Calculated properties

Calculations on orthorhombic Rh₃CuNi₄ [Cmmm, No. 65] with DFT (PBEsol) yield a formation energy of 0.06 eV/atom.

With DFT (r2SCAN), we obtain for the (112̄0) face of rhombohedral Mg₂Zn₃Se₄Te [R3m, No. 160] (slab thickness = 8.2 Å) an electron affinity χ of 3.43 eV.

With PBEsol+U, we obtain for the (100) face of tetragonal plutonium oxybromide [P4/nmm, No. 129] (slab thickness = 4.0 Å) an ionization potential of 5.37 eV.

Calculations on a neutral Va_Fe center (next to 6 Fe and 2 Ti) in cubic TiFe₇ [Im3̄m, No. 229] (in the titanium-rich limit, using a cell of 32 atoms) with mBEEF (remark: doubtful: it includes the strain energy of another functional's geometry) yield an E_f of 1.55 eV.

With DFT (r2SCAN), we obtain for monoclinic V₂Sn₃S₁₀ [C2/m, No. 12] (remark: doubtful: it includes the strain energy of another functional's geometry) a formation energy of -0.68 eV/atom.

Calculations on the (101̄1) face of rhombohedral Zn₄Al [R3̄m, No. 166] (slab thickness = 9.6 Å) with DFT (PBEsol) yield a work function φ of 4.23 eV.

With DFT (r2SCAN), we obtain for the (001) face of orthorhombic BaY₃Ru [Pmma, No. 51] (slab thickness = 13.3 Å) a work function φ of 2.75 eV.

With hybrid DFT (HSE06), we obtain for an I_Se center in tetragonal BeZnSe₂ [P4̄m2, No. 115] (on 1 of 16 sublattice sites) (remark: doubtful: it includes the strain energy of another functional's geometry) a ΔE_sub of 3.23 eV.

With DFT (r2SCAN), we obtain for CoInSn [P4/mbm] a formation energy of 0.07 eV/atom.

Calculations on the (112̄0) face of hexagonal La₂Ni₂GeSi [P6̄m2, No. 187] (slab thickness = 8.1 Å) with DFT (PBEsol) yield a density of electronic states g(E) within roughly 0.2 eV on either side of the Fermi level of 1.127 states/eV per atom.

Calculations on Zr2PdAl [P4/mmm] with MACE-MPA-0 (machine-learned potential) yield a formation energy of -0.52 eV/atom.

Calculations on Pd3AuSb8 [R-3] with DFT (r2SCAN) yield a formation energy of -0.28 eV/atom.